| Formula | Space group | Method | Net magnetic moment [μB/atom] |
|---|---|---|---|
| titanium tin oxide (Ti3SnO7) | P2_1/m | r²SCANh | 0.00 |
| beryllium tin telluride (Be9Sn4Te13) | P3m1 | r²SCAN+rVV10 | 0.00 |
| Na2AgPO4 | Pmn2_1 | HSE06 | 0.00 |
| V9CN8 | P-6m2 | r2SCAN | 0.00 |
| titanium tantalum boride (Ti2TaB4) | Imm2 | r2SCAN | 0.00 |
| Li3LaBi2Te2O12 | I4_1/acd | r2SCAN | 0.00 |
| actinium tantalum oxide (AcTaO4) | Pca2_1 | r2SCAN | 0.00 |
| scandium zinc nitride (Sc3ZnN) | Pm-3m | r2SCAN | 0.00 |
| BiSc2GeO2 | P4/nmm | PBEsol | 0.00 |
| Be2SnSiP4 | P-4m2 | r2SCAN | 0.00 |
| yttrium indium telluride (Y3InTe6) | I4_1/amd | r2SCAN | 0.00 |
| SrZn2OTe2 | R3m | r2SCAN | 0.00 |
| Al2Si7As2 | R3m | r2SCAN | 0.00 |
| AgCu2AsSe4 | I-42m | HSE06+D3 | 0.00 |
| scandium titanium nitride (ScTiN2) | R-3m | r2SCAN | 0.00 |
| Zn2Al3SiAsTe7 | Pm | HSE06 | 0.00 |
| Cs-Na-Pb compound Cs7NaPb8 | Pa-3 | r²SCAN+rVV10 | 0.00 |
| TlCu3Se2 | C2/m | r²SCAN+rVV10 | 0.00 |
| thallium gallium aluminum iodide (TlGa3Al4I16) | P2 | HSEsol | 0.00 |
| scandium tungsten carbide (ScW2C3) | P-6m2 | PBEsol | 0.00 |
| cadmium zinc oxide (CdZn3O4) | P-4m2 | HSE06 | 0.00 |
| Y-Rh-Ga compound YRh3Ga2 | Imma | r2SCAN | 0.00 |
| Re-Ir compound Re7Ir | Pmma | r2SCAN | 0.00 |
| Au3ZnGa3 | R3m | PBEsol | 0.00 |